Compound & Symmetry & Case & Functional & Remark & Result & observed \\
\hline
Ti$_{13}$Ni$_{2}$ & No. 2 & - & r²SCAN & - & electronic density of states near the Fermi level (within about 0.4 eV) 1.167 states/eV per atom & - \\
NbMo$_{2}$CrN$_{4}$ & No. 156 & Nb-site Sb (Sb$_{Nb}$), 1 in every 4 substituted & HSE12s & doubtful: the cells may differ in a second way, such as a distortion that only some of them made, so their differences needn't come from the stated change & electronic density of states near the Fermi level (within about 0.4 eV) 0.321 states/eV per atom & - \\
TiSnSSe$_{3}$ & - & atomically thin sheet & HSE12s & doubtful & workfunction 6.16 eV & - \\
NbInS$_{2}$ & No. 187 & - & PBEsol & - & average volume per atom 20.1 A^3/atom & - \\
CsICl$_{6}$ & No. 166 & neutral vacant Cs site (Va$_{Cs}$), 32-atom supercell, referenced to the pure elements & PET-OMat-S (machine-learned potential) & - & energy of formation 4.84 eV & - \\
In$_{3}$Se$_{2}$ & No. 166 & neutral Ar interstitial defect (Ar$_{i}$), 35-atom supercell, In-rich conditions & PBEsol & - & energy of formation 2.17 eV & - \\
Lu$_{3}$TaO$_{7}$ & No. 20 & Lu-site Ti (Ti$_{Lu}$) (7-fold site), 1 in every 12 substituted & r2SCAN+rVV10 & - & energy of substitution 2.47 eV & - \\
Au$_{4}$Zn & No. 166 & - & TM & - & electronic density of states near the Fermi level (within about 0.2 eV) 0.295 states/eV per atom & - \\
Hf$_{3}$ZnO & No. 63 & - & r²SCAN & - & a-axis lattice constant 3.351 Å; lattice parameter b 11.06 Å; cell parameter along the c axis 8.727 Å; calculated density 12.66 g/cm3; mean NN distance 2.358 Å; shortest interatomic distance d$_{min}$ 2.254 Å & - \\
(11$\bar{2}$0) Ga$_{5}$N$_{2}$As$_{2}$Sb surface & No. 160 & film 5.6 angstroms in thickness & r²SCAN & - & ionization energy 5.11 eV & - \\
hexagonal BiPO$_{4}$ & No. 152 & P-site Sb (Sb$_{P}$), 1 in every 6 substituted & r2SCAN+D3(BJ) & - & calculated largest eigenvalue gap in the neighborhood of the Fermi level 3.536 eV; calculated energy of the lowest unoccupied state relative to the highest occupied state 3.536 eV & undoped BiPO4 (phase not stated): band gap = 3.85 eV \\
(100) Ag$_{4}$Cu surface & No. 87 & film 9.5 angstroms in thickness & PBEsol & doubtful & electronic density of states near the Fermi level (within about 0.2 eV) 0.260 states/eV per atom & - \\